## monoclinic divanadium pentoxide (P2$_1$/c)
DFT (r2SCAN) results
ρ$_{calc}$: 3.102 g cm⁻³
⟨d$_{NN}$⟩: 1.672 Å
a: 9.595 Å
b: 4.878 Å
unit-cell edge length c: 8.945 Å
conventional unit cell angle β: 111.6 °
experimental value: V2O5 (orthorhombic, Pmmn): density = 3.35 g/cm³

## monoclinic Ni$_3$RuGe$_2$Si$_2$ (Pm)
MACE-MPA-0 (machine-learned potential) results
bulk elastic modulus: 154 GPa